DFT results

At the PBEsol level, KSbN2 (Fd-3m) (remark: doubtful: two programs disagree under PBEsol) shows a calculated smallest direct gap of 0.027 eV.